Computed values

When an Al interstitial defect (Al_i) in alpha-arsenic triselenide is calculated with DFT-HSE06 (remark: a lower state may be missing; this method missed its lab check), the (-1/+1) charge transition level above the VBM is 1.27 eV and the (-1/+1) charge transition level below the CBM is 0.77 eV.

We ran DD-r²SCAN on C on O's site next to P on Si's site in α-quartz SiO2 in P3221 (net spin 1 μB at charge +2 and 2 μB at charge +1, in a metastable form at charge +1) (remark: one charge is never the lowest (negative U); it has rearranged away from the named sites; the pair isn't bound at some charges) and found that its (+1/+2) charge transition level above the VBM is 4.97 eV and its (+1/+2) charge transition level below the CBM is 5.61 eV.

When a Mo interstitial defect (Mo_i) in 2H-tungsten diselenide in P63/mmc, No. 194 is calculated with DFT-HSE06 (remark: a lower state may be missing; less sure for a partly filled d or f shell; a charge may not be stable; this method missed its lab check), the (+2/+3) charge transition level above the VBM is 0.01 eV, the (+2/+3) charge transition level below the CBM is 1.50 eV, the (-1/0) charge transition level above the VBM is 1.48 eV and the (-1/0) charge transition level below the CBM is 0.04 eV.

We ran DD-r²SCAN on a pair made of Zr at the Ga position and N at the O position (Zr_Ga–N_O) in beta-gallium oxide (most stable configuration of each charge state) (remark: the pair may not be bound; not checked against measurements) and found that its (+1/+2) charge transition level above the VBM is 1.78 eV, its rate of change with pressure of E_T − E_V for the (+2/+1) level is -3 meV/GPa and its ∂(E_CBM − ε(+2/+1))/∂P is 48 meV/GPa.